DFT results

crystal; symmetry; theory; remark; E_form [eV/atom]; measured
tetragonal ZrTiC₂; #141; r2SCAN meta-GGA; -; -0.97; -
TiHfCAs; P4/mmm; DFT (PBEsol); -; -0.38; -
tetragonal TaTiC₂; #123; DFT (PBEsol); -; -0.87; -
TiMoSiC; P63mc; MACE-MPA-0 (machine-learned potential); -; -0.53; -
Ti4V2CN; P-3m1; SevenNet-0 (machine-learned potential); -; -0.61; -
orthorhombic Ti₂ZrVN₂; #38; DFT (PBE); doubtful: it includes the strain energy of another functional's geometry; -1.28; -
hexagonal Pt₃Zr; #194; r2SCAN meta-GGA; -; -1.10; -
trigonal Al₃Rh₂Ru; #164; PET-OMAD-S (machine-learned potential); -; -0.98; -
TiMoSi; P3m1; r2SCAN meta-GGA; -; -0.05; -
cubic Si₄GeC₃; #215; PET-OMAD-S (machine-learned potential); -; 0.17; -
hexagonal MoTaN₂; #187; DFT (PBE); -; -0.67; -
B2NP; Cm; DFT-LDA; -; -0.63; -
cubic V₂W; #227; MACE-MPA-0 (machine-learned potential); -; -0.05; -
cubic K₄I₃Cl; #221; DFT (PBEsol); -; -1.68; -
tetragonal Ga₂InP₃; #119; DFT (PBEsol); -; -0.31; -
tetragonal AlRhRuTi; #99; DFT (PBEsol); -; -0.90; -
rhombohedral GaInPAs; #160; DFT-LDA; -; -0.27; -
tetragonal Li₂SiN₂; #139; DFT (PBEsol); -; -0.41; -
cubic WBeO₄; #216; SCAN; -; -2.50; -
NaBiTe2; R-3m; PET-OMat-S (machine-learned potential); -; -0.54; -
hexagonal W₂GeSi; #187; DFT (PBEsol); -; 0.00; -
hexagonal HfC₂; #191; PET-MAD-S 1.6 (machine-learned potential); doubtful: it relaxed to a cell whose proportions differ from the given one's by over 8%; 0.69; -
VWCS; R3m; RPBE; -; -0.28; -
half-Heusler FeNbSb; -; DFT (PBEsol); -; -0.42; -
InI; P63/mmc; DFT-LDA; -; -0.61; InI (Cmcm): formation enthalpy = -116 kJ/mol, or -0.601 eV/atom (298 K)
tetragonal MoWGe₂Si₂; #123; optB88-vdW; -; -0.06; -
tetragonal B₃N₂P; #119; DFT (PBEsol); -; -0.62; -
orthorhombic NbWC₂; #25; DFT (PBEsol); -; -0.21; -
tetragonal AlRu₂Ta₃; #123; vdW-DF-C09; doubtful: it includes the strain energy of another functional's geometry; -0.23; -
YC6; Pm-3m; r2SCAN meta-GGA; -; 2.08; -
rhombohedral WMoC₂; #166; r2SCAN meta-GGA; -; 0.18; -
tetragonal AlIn₃P₄; #115; PET-OMAD-S (machine-learned potential); -; -0.28; -